Computed values

PBE gives Sn5Pb4Cs4 (No. 107) a calculated min. direct gap of 1.44 eV.
r2SCAN+rVV10 gives orthorhombic PbCsCl3 (No. 62) a calculated min. direct gap of 2.73 eV.
optB86b-vdW gives YOCl (Pmmn) a net spin moment of 0.00 Bohr magnetons per atom.
PBE gives CdRuPu2 (No. 123) a crystallographic density D_x of 12.83 g/cm³, an E_compound − E_competing phases of 21 meV atom⁻¹, an atomisation energy per atom of 3.67 eV/atom and a DOS at the Fermi level of 2.43 per eV per atom.
r2SCAN+rVV10 predicts that diaspore (AlO(OH)) (Pnma) has a calculated band gap of 6.62 eV.
r2SCANh gives Bi2LiO2Br3 (No. 139) a volume per atom of 21.6 A^3/atom.
PBE gives titanite-type CaSi2O5 (No. 15) a net spin moment of 0.00 Bohr magnetons per atom.
PBEsol+DMFT at 600 K with a fixed double counting predicts that Zn3V (No. 123) (double counting: fixed, kelvin: 600) has a magnetic-ion character at the poorer band edge in DMFT, set to 0 if gapless or if a wide band determines the gap of 0.0 %.
r²SCAN predicts that Pt7Eu2LaB2 (No. 166) has a formation enthalpy of -0.95 eV/atom.
an optimally tuned hybrid (PBE-based) gives Ta2PbCs2O7 (No. 42) an optimally tuned short-range exact-exchange fraction of 22.9 % and a WF spread Ω for the orbital used to tune the hybrid of 1.94 Å².
r²SCAN predicts that InAuMg (No. 166) has a formation enthalpy of -0.44 eV/atom.
r²SCAN predicts that ZnIr2Sr2 (No. 71) has a volume per atom of 22.8 A^3/atom.